Computed values

| Compound | Symmetry | System | experiment | Theory | Remark | Surface energy [J/m2] |
|---|---|---|---|---|---|---|
| Ba3In2Ge2 | Immm, orthorhombic | (100) face, 8.9 Å film | - | PBEsol | - | 0.71 |
| AlNbO4 | I41md, tetragonal | (100) face, 9.7 Å film | - | HSE06 | - | 0.95 |
| TiNb | I4/mmm | (110) surface, 14.7 Å film | - | HSE06 | doubtful: it includes the strain energy of another functional's geometry | 1.98 |
| Hf2CoNi6 | C2/m | (001) surface, 11.9 Å film | - | r2SCAN | - | 2.39 |
| FeNb2O6 | C2/m | (001) surface, 17.9 Å film | - | HSE06 | - | 0.95 |
| Mg2RhSi | P63/mmc, hexagonal | (10-10) face, 3.6 Å film | - | HSE06 | doubtful: it includes the strain energy of another functional's geometry | 1.44 |
| Au3Cu2 | C2/m, monoclinic | (001) face, 4.5 Å film | Cu0.4Au0.6 (alloy): mean surface energy 0.91 J/m² (1123 K) | PBEsol | - | 1.41 |
| HfSn2GeO8 | Cmmm, orthorhombic | (010) face, 10.0 Å film | - | HSE06 | - | 1.22 |
| La2Sb | P4/nmm | (101) surface, 12.3 Å film | - | PBEsol | - | 1.02 |
| Ir3Sn4 | R-3m, rhombohedral | (10-11) face, 3.6 Å film | - | PBEsol | - | 1.14 |
| Na3ErCl6 | P21/c, monoclinic | (010) face, 3.6 Å film | - | PBEsol | - | 0.38 |
| Rh2CoAl | Fm-3m, cubic | (110) face, 8.3 Å film | - | LDA | doubtful: it includes the strain energy of another functional's geometry | 2.32 |
| ZrPdIn2 | Cmcm, orthorhombic | (001) face, 13.9 Å film | - | r2SCAN+SOC | - | 1.49 |
| PdNi4 | C2/m | (100) surface, 3.6 Å film | - | PBEsol | - | 2.33 |
| alpha-AgVO3 | - | (001) face, 7.9 Å film | - | r2SCAN+D3(BJ) | doubtful: it includes the strain energy of another functional's geometry | 0.63 |
| Zr2Ni4ZnAl | P-3m1, trigonal | (11-20) face, 10.1 Å film | - | r2SCAN-L | doubtful: it includes the strain energy of another functional's geometry | 1.90 |